Calculated properties

[r2SCAN] Pt5Mn3 (Cmmm): number of electrons in occupied 3d states per Mn atom = 5.5, Mn 3d-band center vs. EF (occupied states) = -3.11 eV, number of electrons in occupied 5d states per Pt atom = 9.1, Pt 5d-band center vs. EF (occupied states) = -3.41 eV
[r2SCAN] In2NiY5 (Pbam): plasma energy ħω_p = 1.82 eV, rms electron group velocity at EF = 2.15 ×10⁵ m/s, product of electrical resistivity ρ and carrier mean free path λ = 34.5 ×10⁻¹⁶ Ω m², minimum plasma frequency = 1.65 eV, max. plasma freq. = 1.92 eV, resistivity–mean free path product along the best axis = 32.1 ×10⁻¹⁶ Ω m²
[r2SCAN] Zr4CuN2 (Cmcm): mean net atomic charge of Zr from Bader analysis = 1.45 e, mean net atomic charge of Cu from Bader analysis = -1.84 e, mean net atomic charge of N from Bader analysis = -1.98 e
[r2SCAN] Rh4NiMg5 (P4/mmm): DOS at EF = 0.43 per eV per atom
[r2SCAN] NiRuRh (Imm2): formation enthalpy = 0.1 eV atom⁻¹
[HSE06] BiIrAs (P2_1/c): theoretical minimum direct energy gap = 0.60 eV, theoretical band gap including spin-orbit coupling = 0.34 eV, theoretical min. direct gap (incl. SOC) = 0.47 eV
[r²SCAN+U] cubic MoNiSr2O6: mean Ni spin moment together with the spin it induces in its surroundings = 2 Bohr magnetons
[r2SCAN] Au3YLa (Cmcm): number of electrons in occupied 5d states per La atom = 2.2, La 5d-band center vs. EF (occupied states) = -2.60 eV, number of electrons in occupied 4f states per La atom = 0.2, La 4f-band center vs. EF (occupied states) = -2.34 eV, number of electrons in occupied 4d states per Y atom = 2.1, Y 4d-band center vs. EF (occupied states) = -2.56 eV
[r2SCAN] InZnAg2Ca (Imm2): intensity reflection coefficient at 450 nm = 62 %, intensity reflection coefficient at 550 nm = 78 %, intensity reflection coefficient at 633 nm = 77 %, intensity reflection coefficient at 650 nm = 75 %
[r2SCAN] HfRh5Ga4 (P4/mmm): number of electrons in occupied 4p states per Ga atom = 2.1, Ga 4p-band center vs. EF (occupied states) = -4.70 eV
[HSE06] VCeF6 (C2/m): theoretical bandgap = 2.9 eV
[r2SCAN] Mn8NbZr3 (Cm): average atomic basin volume of zirconium from Bader analysis = 15.6 Å^3, average atomic basin volume of niobium from Bader analysis = 18.5 Å^3, average atomic basin volume of manganese from Bader analysis = 16.0 Å^3
[r²SCAN+U shifted to the HSE06 gap] Rb2MnO4 (Pnma): refractive index for 589 nm light polarised parallel to the a-axis = 2.00, refractive index along the b axis at 589 nm = 2.06, refractive index along the c axis at 589 nm = 1.96
[r²SCAN+rVV10] AlN3H9Cl3 (P-1): theoretical minimum direct energy gap = 5.69 eV
[r2SCAN] Sn3AlPd4Y2 (P-4m2): formation enthalpy = -0.8 eV atom⁻¹
[r2SCAN] Be5Sc (P6/mmm): L* value = 73, a* (CIELAB colour) = 2, b* = 3, C* value in CIELAB color space = 4
[r2SCAN] Ni7Ti3As4 (C2/m): average atomic basin volume of titanium from Bader analysis = 10.2 Å^3, average atomic basin volume of nickel from Bader analysis = 11.8 Å^3, average atomic basin volume of arsenic from Bader analysis = 17.0 Å^3
[r2SCAN] Pd3RhGe4 (Pm): average atomic basin volume of rhodium from Bader analysis = 16.8 Å^3, average atomic basin volume of palladium from Bader analysis = 16.9 Å^3, average atomic basin volume of germanium from Bader analysis = 14.8 Å^3
[r2SCAN] AlInAu3Ca (C2/c): DOS at EF = 0.34 per eV per atom
[r2SCAN] Ca2CuAu2 (Immm): mean net atomic charge of Ca from Bader analysis = 1.39 e, mean net atomic charge of Cu from Bader analysis = -0.25 e, mean net atomic charge of Au from Bader analysis = -1.27 e
[r2SCAN] CuPtAsS2 (Cmc21): elastic stiffness constant C44 = 37.9 GPa, elastic stiffness constant C55 = 49.1 GPa, elastic stiffness constant C66 = 55.2 GPa
[r2SCAN] Zn4PdBa2Ge3 (P-4m2): mean net atomic charge of Ba from Bader analysis = 1.24 e, mean net atomic charge of Pd from Bader analysis = -0.65 e, mean net atomic charge of Zn from Bader analysis = 0.13 e, mean net atomic charge of Ge from Bader analysis = -0.78 e
[r2SCAN] Sn12YLa3 (P4/mmm): La 5d partial density of states at the Fermi level per eV per La atom = 0.51, La 4f partial density of states at the Fermi level per eV per La atom = 0.25, Y 4d partial density of states at the Fermi level per eV per Y atom = 0.53, Sn 5s partial density of states at the Fermi level per eV per Sn atom = 0.094, Sn 5p partial density of states at the Fermi level per eV per Sn atom = 0.49
[r²SCAN+U] MnV3Sb2(PO4)6 (P1): elastic stiffness constant C11 = 105 GPa, elastic stiffness constant C12 = 12.2 GPa, elastic stiffness constant C13 = 49.2 GPa, elastic stiffness constant C22 = 99.1 GPa, elastic stiffness constant C23 = 49.4 GPa, elastic stiffness constant C33 = 74.7 GPa
[r²SCAN+rVV10] SrLiRb2Br5 (Cmc2_1): splitting of the top two valence bands = 0.00 eV
[r2SCAN] PtPd5Ti2 (Pbam): number of electrons in occupied 3d states per Ti atom = 2.7, Ti 3d-band center vs. EF (occupied states) = -3.19 eV, number of electrons in occupied 4d states per Pd atom = 9.3, Pd 4d-band center vs. EF (occupied states) = -3.81 eV, number of electrons in occupied 5d states per Pt atom = 9.0, Pt 5d-band center vs. EF (occupied states) = -4.15 eV
[r²SCAN+rVV10] Ga2Se3 (I4_1md): average atomic basin volume of gallium from Bader analysis = 14.6 Å^3, average atomic basin volume of selenium from Bader analysis = 35.9 Å^3
[r2SCAN] PtV3C (Pm-3m): imaginary part of the interband dielectric function at 0.5 eV = 46, imaginary part of the interband dielectric function at 0.75 eV = 47, imaginary part of the interband dielectric function at 1 eV = 41, imaginary part of the interband dielectric function at 1.25 eV = 40, imaginary part of the interband dielectric function at 1.5 eV = 34, imaginary part of the interband dielectric function at 2 eV = 25
[HSE06] WMnO4 (C2/c): theoretical minimum direct energy gap = 3.34 eV, theoretical band gap including spin-orbit coupling = 3.24 eV
[r2SCAN] NpLaF6 (Imm2): theoretical minimum direct energy gap = 2.08 eV, theoretical band gap including spin-orbit coupling = 1.68 eV
[r2SCAN] Zn3Pt4Zr (Pmma): imaginary part of the interband dielectric function at 3 eV = 16, imaginary part of the interband dielectric function at 5 eV = 9.2
[r2SCAN] ZnMg31O32 (Pm-3m): rigidity modulus = 133 GPa, Young's modulus E = 315 GPa, Poisson ratio = 0.19, D_calc = 3.71 g/cc, bulk modulus B = 168 GPa, A^U = 0.17